{"formula": "ZrNb2Mo", "sg": "Immm", "xc": "r2SCAN", "intensity reflection coefficient at 450 nm [%]": 54, "intensity reflection coefficient at 550 nm [%]": 57, "intensity reflection coefficient at 633 nm [%]": 61, "intensity reflection coefficient at 650 nm [%]": 61}
{"formula": "Mg2PdPt2Sc2Zn", "sg": "P-4m2", "xc": "r2SCAN", "intensity reflection coefficient at 450 nm [%]": 38, "intensity reflection coefficient at 550 nm [%]": 49, "intensity reflection coefficient at 633 nm [%]": 70, "intensity reflection coefficient at 650 nm [%]": 72}
{"formula": "LaAu2Zn", "sg": "Cmcm", "xc": "r2SCAN", "intensity reflection coefficient at 450 nm [%]": 51, "intensity reflection coefficient at 550 nm [%]": 62, "intensity reflection coefficient at 633 nm [%]": 64, "intensity reflection coefficient at 650 nm [%]": 65}
{"formula": "HfRu6Ti5", "sg": "Immm", "xc": "r2SCAN", "intensity reflection coefficient at 450 nm [%]": 61, "intensity reflection coefficient at 550 nm [%]": 58, "intensity reflection coefficient at 633 nm [%]": 59, "intensity reflection coefficient at 650 nm [%]": 58}
{"formula": "Hf5Sn3Zn", "sg": "P63/mcm", "xc": "r2SCAN", "intensity reflection coefficient at 450 nm [%]": 44, "intensity reflection coefficient at 550 nm [%]": 49, "intensity reflection coefficient at 633 nm [%]": 46, "intensity reflection coefficient at 650 nm [%]": 46}
{"formula": "B2Rh3Yb", "sg": "P6/mmm", "xc": "r2SCAN", "intensity reflection coefficient at 450 nm [%]": 43, "intensity reflection coefficient at 550 nm [%]": 49, "intensity reflection coefficient at 633 nm [%]": 53, "intensity reflection coefficient at 650 nm [%]": 54}
{"formula": "Ba2CoPtN", "sg": "P4/mmm", "xc": "r2SCAN", "intensity reflection coefficient at 450 nm [%]": 43, "intensity reflection coefficient at 550 nm [%]": 44, "intensity reflection coefficient at 633 nm [%]": 45, "intensity reflection coefficient at 650 nm [%]": 45}
{"formula": "Cu2PdZn8", "sg": "Imm2", "xc": "r2SCAN", "intensity reflection coefficient at 450 nm [%]": 62, "intensity reflection coefficient at 550 nm [%]": 63, "intensity reflection coefficient at 633 nm [%]": 64, "intensity reflection coefficient at 650 nm [%]": 66}
{"formula": "Nb2VRu3", "sg": "Pmma", "xc": "r2SCAN", "intensity reflection coefficient at 450 nm [%]": 62, "intensity reflection coefficient at 550 nm [%]": 62, "intensity reflection coefficient at 633 nm [%]": 61, "intensity reflection coefficient at 650 nm [%]": 62}
{"formula": "Ba2Y2Bi2S", "sg": "I4/mmm", "xc": "r2SCAN+rVV10", "intensity reflection coefficient at 450 nm [%]": 36, "intensity reflection coefficient at 550 nm [%]": 35, "intensity reflection coefficient at 633 nm [%]": 36, "intensity reflection coefficient at 650 nm [%]": 35}
{"formula": "RhSc3", "sg": "Immm", "xc": "r2SCAN", "intensity reflection coefficient at 450 nm [%]": 41, "intensity reflection coefficient at 550 nm [%]": 48, "intensity reflection coefficient at 633 nm [%]": 53, "intensity reflection coefficient at 650 nm [%]": 54}
{"formula": "Ag5GeY6", "sg": "Cmmm", "xc": "r2SCAN", "intensity reflection coefficient at 450 nm [%]": 38, "intensity reflection coefficient at 550 nm [%]": 44, "intensity reflection coefficient at 633 nm [%]": 49, "intensity reflection coefficient at 650 nm [%]": 49}
{"formula": "Rh3Si2", "sg": "P-3m1", "xc": "r2SCAN", "intensity reflection coefficient at 450 nm [%]": 45, "intensity reflection coefficient at 550 nm [%]": 50, "intensity reflection coefficient at 633 nm [%]": 52, "intensity reflection coefficient at 650 nm [%]": 51}
{"formula": "Y2Ag2Al", "sg": "Immm", "xc": "r2SCAN", "intensity reflection coefficient at 450 nm [%]": 49, "intensity reflection coefficient at 550 nm [%]": 61, "intensity reflection coefficient at 633 nm [%]": 68, "intensity reflection coefficient at 650 nm [%]": 69}
{"formula": "Al9CaCu2", "sg": "I41/amd", "xc": "r2SCAN", "intensity reflection coefficient at 450 nm [%]": 75, "intensity reflection coefficient at 550 nm [%]": 77, "intensity reflection coefficient at 633 nm [%]": 79, "intensity reflection coefficient at 650 nm [%]": 80}
{"formula": "BP2Zr6", "sg": "P-62m", "xc": "r2SCAN", "intensity reflection coefficient at 450 nm [%]": 42, "intensity reflection coefficient at 550 nm [%]": 62, "intensity reflection coefficient at 633 nm [%]": 58, "intensity reflection coefficient at 650 nm [%]": 59}